Calculated properties

With r2SCAN+rVV10, we obtain for MeOH adsorbed on bare monoclinic ZrO2(-111) (not dissociated, surface concentration 0.75E14 cm-2) a shortest O-Zr bond length between adsorbate and surface of 2.26 Å, a shortest hydrogen bond (O-H···O), adsorbate H to acceptor of 1.50 Å, a largest O-H bond length change, adsorbed minus free molecule of 0.078 Å, a largest C-O bond length change, adsorbed minus free molecule of 0.009 Å and a largest C-H bond length change, adsorbed minus free molecule of -0.008 Å.